Simulation summary

| compound | system | method | remark | final-state (screening) part of the O 1s shift (relative to the substrate's own line) [eV] |
|---|---|---|---|---|
| hydroxylated wurtzite ZnO(0001), with 5.6 bridging OH per nm² | O atom (in C5H7O2; bonded to C, and to Zn of the surface; one of 2 alike) of reacted acetylacetone (enol) (split into C5H7O2 (on Zn) and H (on O)), coverage 0.92 per nm² | r2SCAN ΔSCF on r2SCAN+rVV10 geometries | the slab has an unscreened polarization field; other products may be lower | 0.87 |